{"formula": "diffusion of the substitutional P–Rh-vacancy pair along the Σ3 (111)[1-10] STGB of CsCl-type RhAl", "xc": "r²SCAN", "remark": "not checked against measurements", "ΔEm ([1-10]) [eV]": 1.90, "ΔEm ([11-2]) [eV]": 1.90, "excess migration barrier over bulk for the easiest direction [eV]": -1.64, "migration barrier in the easiest direction minus the bulk's, plus the segregation energy [eV]": -4.11}
{"formula": "diffusion of the pair of substitutional Sb and a vacancy on Si sites along the (101) twin boundary in MnP-type NiSi", "xc": "RPBE", "remark": "not checked against measurements", "ΔEm ([010]) [eV]": 1.26, "ΔEm ([-101]) [eV]": 1.35, "excess migration barrier over bulk for the easiest direction [eV]": -0.11, "migration barrier in the easiest direction minus the bulk's, plus the segregation energy [eV]": -0.47}
{"formula": "diffusion of the pair of substitutional W and a vacancy on Ta sites in bulk WC-type TaN", "xc": "PBEsol", "remark": "not checked against measurements; not relaxed in its magnetic state", "E_mig [eV]": 3.89}
{"formula": "MoC", "sg": "P-6m2", "case": "Pd migration by the vacancy mechanism, on C's site, paired with a vacancy of C", "xc": "PBEsol on r2SCAN geometries", "remark": "not checked against measurements; an upper bound; activation energies built on it missed their lab check", "barrier to migration parallel to the (001) plane [eV]": 2.83, "upper-bound activation energy for migration in three dimensions [eV]": 4.57, "energy of the highest solute–vacancy exchange transition state above the lowest-energy solute–vacancy pair [eV]": 1.42}